Computed values

Compound & Symmetry & System & Theory & Remark & ¹⁹⁷Au isotropic hyperfine coupling constant [MHz] & Dipolar part T of the ¹⁹⁷Au hyperfine coupling (A∥ = a$_{iso}$ + 2T) [MHz] \\
\hline
3C-SiC & F-43m & Au on Si's site, 3C polytype, charge -2, spin 1/2, about Cs symmetry, nucleus: Au with 4 C at 2.14 to 2.15 Å, part of the defect, 2.14 Å from the atom with the most spin & PBEsol on HSE06 geometries & transition-metal guests' couplings missed their lab check; the orbital term is left out, and may be large & -29.8 & 13.6 \\